Calculated properties

With PBE0-D3(BJ), we obtain for the gas-phase reaction CoI(CO)4 → Co(CO)4 + I a Co-I distance to the leaving ligand in the reactant of 2.583 Å, a total Wiberg-Mayer bond order to the leaving ligand of 0.50, a relaxed force constant of the bond that breaks of 135 N/m, a Bader charge on the leaving ligand in the reactant of -0.29 e and an electronic dissociation energy to unrelaxed fragments of 196 kJ/mol.